HSE06 predicts that a Si vacancy with added 3 H near the interface of SiO2 on Si(001) (model 3) (3.4 angstroms inside the silicon from interface 1) (remark: one site in one model; a nearby site is lower; a lower state of another sort isn't counted; includes a wider rearrangement of the stack; not checked against measurements) has a binding energy (positive if bound) relative to 3 separate atoms of interstitial H 8.3 Å into the Si (Fermi level at the VBM of Si) of 4.59 eV and a binding energy (positive if bound) relative to 3 separate atoms of interstitial H 8.3 Å into the Si (Fermi level at mid-gap of Si) of 6.23 eV.